a hydrogen-like model (on r2SCAN's band mass) gives interstitial H in YTa3N6 [P21/m] (remark: a hydrogen-like estimate) a defect's donor level, below the conduction-band bottom of 0.00 eV and a defect's deepest level, from the nearer band edge of 0.00 eV. an optimally tuned hybrid (PBE-based) predicts that CsTbS2 [P63/mmc] (remark: 4f levels left out) has a theoretical excess of the least direct gap over the band gap, by the optimally tuned hybrid of 0.66 eV, a tuned share of exact exchange at short range of 32.9 % and a spread of the Wannier function that it's tuned on of 2.79 Å². r2SCAN gives Pt<sub>3</sub>Ba<sub>2</sub> [No. 166] a formation energy of -0.77 eV per atom. r2SCAN+D4 gives the Bi<sub>5</sub>Au<sub>3</sub>Sb(0001) surface [No. 157] a surface energy of 0.45 J/m². r2SCAN+rVV10 gives the ordered Mg<sub>0.5</sub>Cd<sub>0.5</sub>Te<sub>0.5</sub>S<sub>0.5</sub>(11-20) surface [No. 156] a surface energy of 0.33 J/m². r2SCAN predicts that ZnRhSc [No. 107] has a formation energy of -0.70 eV per atom. HSE06 predicts that ZnAg<sub>2</sub>GeTeS<sub>3</sub> [No. 8] has a theoretical least direct gap of 1.12 eV. HSE06 (on a learned potential's structures, which DFT didn't relax again where its forces were small, with any size correction from that potential's own relaxations, and in HSE06's lattice) gives α-ferric oxide [No. 167] a migration barrier for interstitial Cu along the easiest path, by HSE06 of 1.775 eV.